Task: estimate the r²SCAN result for CuBe₂BS₄(112) in P4̄2m, #111.
Answer: E_surf 0.67 J m-2